First-principles data

ScInN2 (P-4m2) by rSCAN => energy of mixing from InN and ScN in the F-43m structure 1.738 meV/atom